| Formula | Functional | Remark | Result |
|---|---|---|---|
| cobalt disulfide (100) covered by nickel disilicide (110) | r2SCAN+rVV10 | - | work of separation 0.78 J/m²; shortest distance across 2.21 Å; contact potential -0.13 eV |
| lead sulfide (100) covered by yttrium fluoride (010) | r2SCAN+rVV10 | - | work of separation 0.31 J/m²; shortest distance across 2.83 Å; interface dipole -0.20 eV |
| scandium trialuminide (111) on rock salt-structured sodium chloride (001) | r2SCAN+rVV10 | this method failed a lab check: a work of adhesion's change between two substrates | work of separation 0.30 J/m²; work of adhesion (at most twice the metal's surface energy) 0.30 J/m²; contact angle 143 degrees |
| cubic zirconia(111) covered by dititanium nitride (110) | r2SCAN+rVV10 | this method failed a lab check: work of separation | work of separation 2.35 J/m² |
| tetragonal lead titanate (100) covered by TaRu(111) | r2SCAN+rVV10 | this method failed a lab check: work of separation | work of separation 3.12 J/m² |
| Fd-3m Ge(100) on P63mc BeO(10-10) | r2SCAN+rVV10 | - | work of separation 0.69 J/m²; shortest distance across 2.10 Å; interface dipole 0.84 eV |
| tantalum arsenide (101) covered by molybdenum(110) | r2SCAN+rVV10 | - | work of separation 4.44 J/m²; shortest distance across 2.49 Å; contact potential 0.05 eV |
| indium(101) on Li-terminated γ-LiAlO2-structured lithium aluminate (101) | r2SCAN+rVV10 | this method failed a lab check: a work of adhesion's change between two substrates | work of separation 0.54 J/m²; work of adhesion (at most twice the metal's surface energy) 0.54 J/m²; contact angle 87 degrees |
| copper indium diselenide (103) covered by copper gallium telluride (103), lattice match 2 | r2SCAN+rVV10 | - | work of separation 1.41 J/m²; shortest distance across 2.38 Å; interface dipole -0.37 eV |
| chrome carbide (001) covered by dinickel boride (110) | r2SCAN+rVV10 | - | work of separation 4.44 J/m²; shortest distance across 1.61 Å; contact potential 0.27 eV |
| lanthanum oxyorthosilicate (100) covered by yttrium fluoride (101) | r2SCAN+rVV10 | - | work of separation 1.14 J/m²; shortest distance across 2.23 Å; interface dipole 1.65 eV |
| R-3m Bi(0001) on P63/mmc ZrNi3(0001) | r2SCAN+rVV10 | - | work of separation 1.77 J/m²; shortest distance across 2.56 Å; contact potential -0.58 eV |